Simulation summary

Calculations on an isolated sheet of carbon (-1% uniaxial strain in its plane, at right angles to a shortest lattice vector) with PBEsol yield a strain energy Es of 3.429 meV/atom and a uniaxial membrane stress (negative in compression) of -3.545 N/m.